{"formula": "gas-phase reaction BiMe2(NHtBu) → BiMe2 + NHtBu", "xc": "a collision-limit estimate on r²SCAN-D4//PBE0-D3(BJ)", "remark": "not checked against measurements", "upper-bound log10 k(p→∞) at 200 °C, with k in s⁻¹": -1.7, "upper-bound log10 k(p→∞) at 300 °C, with k in s⁻¹": 2.0, "upper-bound log10 k(p→∞) at 400 °C, with k in s⁻¹": 4.6}
{"formula": "gas-phase reaction Mo(CO)5(NMe3) → Mo(CO)4(NMe3) + CO", "xc": "a collision-limit estimate on CCSD(T)//PBE0-D3(BJ)", "remark": "not checked against measurements", "upper-bound log10 k(p→∞) at 200 °C, with k in s⁻¹": 2.2, "upper-bound log10 k(p→∞) at 300 °C, with k in s⁻¹": 5.0, "upper-bound log10 k(p→∞) at 400 °C, with k in s⁻¹": 6.8}
{"formula": "the gas-phase reaction GaMe2(OCH2CF3) → GaMe2 + OCH2CF3", "xc": "a collision-limit estimate on ωB97M(2)//PBE0-D3(BJ)", "remark": "not checked against measurements", "upper-bound log10 k(p→∞) at 200 °C, with k in s⁻¹": -27.6, "upper-bound log10 k(p→∞) at 300 °C, with k in s⁻¹": -19.3, "upper-bound log10 k(p→∞) at 400 °C, with k in s⁻¹": -13.5}
{"formula": "gas-phase reaction Ru(EtCp)Et(CO)2 → RuEt(CO)2 + EtCp", "xc": "a collision-limit estimate on CCSD(T)//PBE0-D3(BJ)", "remark": "not checked against measurements", "upper-bound log10 k(p→∞) at 200 °C, with k in s⁻¹": -22.7, "upper-bound log10 k(p→∞) at 300 °C, with k in s⁻¹": -15.0, "upper-bound log10 k(p→∞) at 400 °C, with k in s⁻¹": -9.7}